Calculated properties

Hf3V4N7 (C2/m) | DFT-HSE06 | average DOS within approximately ±0.4 eV of the Fermi level: 0.146 states/eV per atom
tetragonal CaRuC (P4/nmm, #129) | PET-OMat-S (machine-learned potential) (remark: without LO-TO splitting) | maximum zone-center phonon frequency (no LO-TO splitting): 481 1/cm
Ta6PdAu (P4/mmm) | PET-OMAD-S (machine-learned potential) | atomic volume: 17.2 Å³/atom
La3Cu3Sb4 (I-43d), +1.5% biaxial strain in the (110) plane | DFT-HSE06 | calculated VBM–CBM gap: 0.49 eV
tetragonal VCo4Ga3 (I4/mmm, #139) | mBEEF | average DOS within approximately ±0.2 eV of the Fermi level: 0.315 states/eV per atom | degree of spin polarisation around EF: 20.63 % | largest on-site spin moment: 0.816 μB
MnCoPtAu6 (Cm) | DFT-HSE06 (remark: doubtful: the cells may be in different spin or electronic states, so their differences needn't come from the stated change) | average DOS within approximately ±0.2 eV of the Fermi level: 0.264 states/eV per atom | degree of spin polarisation around EF: -12.29 %
Co2Pd2Cu (I4mm) | EAM (force field) | isotropic shear modulus μ (Hill approximation): 53.35 GPa | Young's modulus E in the Hill approximation: 144.4 GPa | elastic modulus C11: 250.6 GPa | elastic modulus C12: 99.02 GPa | elastic modulus C13: 146.1 GPa | elastic modulus C33: 190.6 GPa
Ba3Te2O9 (R-3m) | GW (G₀W₀@r2SCAN) | calculated direct band gap: 1.873 eV